Calculated properties

Crystal	Symmetry	Case	Theory	Strain energy per atom [meV/atom]	Applied uniaxial stress (σ > 0 for tension) [GPa]
Sn2SSe	Pmm2	uniaxially strained by +1.5% along [001]	SevenNet-0 (machine-learned potential)	0.259	0.194